Task: estimate the RPBE ΔSCF on r2SCAN+rVV10 geometries result for a surface Mo atom (bonded to O and 10 Mo, and to S of the adsorbate; 1.1 Å below the adsorbate-free surface's top heavy atom) beside reacted HexSH (split into C6H13S (on Mo) and H (on Mo)) on Mo(110) with half a monolayer of O adsorbed at three-fold hollows in a (2×1) pattern (coverage 0.89 per nm²) (remark: its lab check passed, but had no case like this; other products may be lower).
Answer: Mo 3d5/2 binding energy (referenced to the Fermi level, calibrated to one measured line) 228.07 eV and Mo 3d5/2 relative binding energy (substrate line set to zero) 0.17 eV